[r²SCAN+rVV10] BiN2F3 (P21/m): formation energy from the elements = -1.7 eV atom⁻¹
[r2SCAN] Rb2Mo3O9(SeO3) (P63): nearest-neighbour bond length d(Mo–O) = 1.71 angstrom, nearest-neighbour bond length d(Se–O) = 1.71 angstrom, nearest-neighbour bond length d(Rb–O) = 2.91 angstrom
[r2SCAN] Cu5Zn (C2/m): principal EFG component Vzz at the Zn site = -0.21 ×10²¹ V/m², Zn-site field-gradient asymmetry parameter = 0.44, size of the Zn NMR quadrupolar coupling CQ = 0.605 MHz, highest Zn NQR frequency = 0.175 MHz
[r²SCAN+rVV10] silver(II) triflate (AgC2S2O6F6) (P-1): effective mass of electrons = 6.60 m_e
[r2SCAN] YNi3Ga2 (Cmmm): mean net atomic charge of Y from Bader analysis = 1.70 e, mean net atomic charge of Ni from Bader analysis = -0.49 e, mean net atomic charge of Ga from Bader analysis = -0.11 e
[r2SCAN] Ag3GaAl2 (Pmmn): unscreened Drude plasma frequency ħω_p = 5.85 eV, minimum principal-axis bare plasma energy ħω_p,min = 5.34 eV, lowest-energy plasmon = 10.82 eV, plasmonic figure of merit −ε′/ε″ at 633 nm = 0.57, solar absorptance αs (opaque) = 26 %, luminous transmittance of a 10 nm thick film = 14 %
[r2SCAN] ScInO3 (P63/mmc): principal EFG component Vzz at the Sc site = -2.02 ×10²¹ V/m², Sc-site field-gradient asymmetry parameter = 0.00, size of the Sc NMR quadrupolar coupling CQ = 10.8 MHz, highest Sc NQR frequency = 2.31 MHz, principal EFG component Vzz at the In site = 10.4 ×10²¹ V/m², In-site field-gradient asymmetry parameter = 0.00
[r2SCAN] La2NiIrGe4 (Amm2): nearest-neighbour bond length d(Ni–Ge) = 2.34 angstrom, nearest-neighbour bond length d(Ir–Ge) = 2.42 angstrom, nearest-neighbour bond length d(La–Ge) = 3.17 angstrom
[r2SCAN] geversite (platinum diantimonide): ε1 at 633 nm = 23, ε2 at 633 nm = 31
[r²SCAN+rVV10] C10H12CdN10O4S2 (P21/c): modulus of elasticity in shear = 8.2 GPa, Young's modulus (Y) = 21.3 GPa, Poisson's ratio σ = 0.31, crystallographic density Dx = 1.96 g/cm3, inverse volume compressibility = 17.2 GPa, universal elastic anisotropy (AU) = 5.2
[r²SCAN with spin–orbit coupling] Cs2Li2ThTe4 (C2/m): valence-band spin splitting Δv = 0.00 meV, valence-band spin-splitting coefficient α = 0.00 eV Å, magnitude of the conduction-band spin splitting = 0.00 meV, conduction-band spin-splitting constant α = 0.00 eV Å
[r2SCAN] La3Co3Al (Cmcm): calculated bandgap energy = 0.0 eV
[r²SCAN+U] RbSrCrO4 (P21/m): formation energy from the elements = -2.4 eV atom⁻¹
[r2SCAN] MgHfIrPd (F-43m): electronic density of states at the Fermi level N(EF) = 0.46 per eV per atom
[r²SCAN+rVV10] Ag8GeTe6 (P1): E_hull = 14 meV per atom, cohesive energy of the solid = 3.02 eV atom⁻¹, crystallographic density Dx = 7.24 g/cm3, DFT+SOC formation energy = -0.055 eV atom⁻¹; vs observed: Ag8GeTe6 (F-43m): density = 7.31 g/cm³ (theoretical density from X-ray cell); Ag8GeTe6 (γ, F-43m): formation enthalpy = -221 kJ/mol, or -0.153 eV/atom (298 K, EMF)
[r2SCAN] LaAu5S4 (P-1): 45 component of the elastic stiffness tensor in Voigt notation = 2.3 GPa, 46 component of the elastic stiffness tensor in Voigt notation = 0.6 GPa, 56 component of the elastic stiffness tensor in Voigt notation = -9.0 GPa
[r²SCAN+U] manganic sulfate (Mn2(SO4)3) (C2/c): density of states effective mass for electrons = 1.9 m_e, electron effective density of states (Nc) at 300 K = 6.7e+19 cm^-3, energy difference from the first conduction band to the next with the same spin = 0.14 eV, ΔE from CBM to opposite-spin CBM = 2.49 eV, effective mass of holes = 12 m_e, hole DOS mass mdh = 6.1 m_e
[r²SCAN+U] Cs2Co3ScF12 (P-1): F 2p orbital occupancy per atom = 5.7, VBM-referenced center of mass of the occupied F 2p partial DOS = -4.18 eV
[r²SCAN+U+rVV10] CsKVBr6 (Cm): Br 4p orbital occupancy per atom = 5.5, VBM-referenced center of mass of the occupied Br 4p partial DOS = -1.69 eV
[r²SCAN shifted to the HSE06 gap with spin–orbit coupling] SrMg2I6 (C2/m): n(0) = 1.99, electronic dielectric constant = 3.95, index of refraction n for 589 nm light = 2.05, long-wavelength refractive-index anisotropy = 0.036, birefringence value (Δn) at λ = 589 nm = 0.042, Abbe number = 23
[r2SCAN] CeRuIn2 (Cmcm): In 5s orbital occupancy per atom = 1.0, centre of gravity of the occupied In 5s states with respect to the Fermi energy = -6.37 eV, In 5p orbital occupancy per atom = 2.0, centre of gravity of the occupied In 5p states with respect to the Fermi energy = -2.99 eV
[r²SCAN+rVV10] Li2CaCeCl8 (P-1): V/N = 26 Å3/atom
[r2SCAN] Mg3NiRh2Zn3 (P-62m): imaginary part of the dielectric constant due to interband transitions at 0.5 eV = 88, imaginary part of the dielectric constant due to interband transitions at 0.75 eV = 48, imaginary part of the dielectric constant due to interband transitions at 1 eV = 34, imaginary part of the dielectric constant due to interband transitions at 1.25 eV = 25, imaginary part of the dielectric constant due to interband transitions at 1.5 eV = 22, imaginary part of the dielectric constant due to interband transitions at 2 eV = 15
[r2SCAN] SrMoO4 (Cmcm): pressure coefficient of the band gap dE_g/dP = -24.3 meV/GPa, calculated dE_g/d ln V = 1.18 eV, calculated volume deformation potential of the minimum direct band gap = 1.18 eV, inverse volume compressibility = 48.6 GPa; vs observed: SrMoO4 (I41/a): bulk modulus = 69.86 GPa (298 K, adiabatic, Hill average from single-crystal elastic constants, ultrasonic pulse)
[r2SCAN] Y2CrN3 (Immm): electronic density of states at the Fermi level N(EF) = 0.17 per eV per atom
[r²SCAN shifted to the HSE06 gap] Ba3Al2HfO8 (P-3m1): ordinary index no at 589 nm (E ⊥ c) = 1.88, refractive index along the c axis at 589 nm = 1.92
[r2SCAN] Sr2PdIn3 (Cm): maximum ρλ over the transport axes = 58.2 ×10⁻¹⁶ Ω m²
[r²SCAN+rVV10] GaAtCl (C2/m): nearest-neighbour bond length d(Ga–Cl) = 2.17 angstrom, nearest-neighbour bond length d(Ga–At) = 2.77 angstrom
[r²SCAN+U] Cu6CrO8 (Pm-3): V/N = 11 Å3/atom
[r2SCAN] YAu5Al2 (Immm): principal EFG component Vzz at the Y site = 5.41 ×10²¹ V/m², Y-site field-gradient asymmetry parameter = 0.54, principal EFG component Vzz at the Al site = 2.73 ×10²¹ V/m², Al-site field-gradient asymmetry parameter = 0.29, size of the Al NMR quadrupolar coupling CQ = 9.68 MHz, highest Al NQR frequency = 2.86 MHz
[r2SCAN] La2ScNiIr2Sn3 (Amm2), 193Ir Mössbauer spectrum: δIS (Ir, rel. to Ir metal) = 0.99 mm/s
[r2SCAN] NbCuP2 (Pnma): formation energy from the elements = -0.5 eV atom⁻¹